Calculated properties

Calculations on ZrNb5N6 [R32] with r²SCAN (remark: doubtful: the average over energy may be far from the value at the Fermi level itself, and can even change the other way) yield a density of states within about 0.4 eV of the Fermi level of 0.272 states/eV per atom.
With r²SCAN, we obtain for ordered W0.125Mo0.875N [P3m1] a density of states within about 0.4 eV of the Fermi level of 0.358 states/eV per atom.
Calculations on Ge2SbTe2I3 [Cmcm] with r2SCAN+rVV10 yield a density of states within about 0.4 eV of the Fermi level of 0.125 states/eV per atom.
With PBE+D3(BJ), we obtain for NbWMo2S8 [Imm2] (biaxially strained by +3% in the (010) plane) (remark: doubtful) a density of states within about 0.4 eV of the Fermi level of 0.223 states/eV per atom.